DFT results

Formula, Space group, System, Functional, Remark, Result
TiSi, Cmmm, "(010) surface, 6.3 Å film", WC, doubtful: it includes the strain energy of another functional's geometry, surface formation energy 1.34 J m⁻²
Zn3Cd2MgO6, C2, -, DFT-PBE, -, a 10.67 Å; lattice parameter b 4.787 Å; cell parameter along the c axis 6.759 Å
HfSnSSe3, P3m1, "Te substituting for S, 1 in 4", DFT (LDA), -, calculated largest E_g near the Fermi energy 0.320 eV; calculated occupied-unoccupied gap 0.320 eV
NaLiTaNbS6, R3, -, DFT-PBE, doubtful: the cell is unstable against strain in DFT, elastic tensor component C11 80.29 GPa; elastic tensor component C12 37.97 GPa; elastic tensor component C13 29.31 GPa; elastic tensor component C33 69.17 GPa; elastic tensor component C44 0.15 GPa
CuNiCo, I4mm, "neutral vacant Ni site (VNi), 27-atom supercell, referenced to the pure elements", DFT-PBEsol, -, defect formation energy 1.80 eV
rock salt tin selenide, -, "neutral vacant Sn site (VSn), Se-rich limit, 32-atom supercell", RPBE, -, defect formation energy 0.07 eV
CrZr2B2, P4/mbm, "vanadium-on-Zr substitution, 1 out of 12", DFT-PBE, not the ground state; doubtful, total spin moment m_s of the cell 3.861 Bohr magnetons
ordered SnS0.4Se0.6, R-3m, "(11-20) surface plane, film 6.3 angstroms in thickness", DFT-PBE, -, mean nearest-neighbour (NN) spacing 2.696 Å; distance between the top and bottom atomic planes of the slab 4.932 Å; smallest interatomic separation 2.582 Å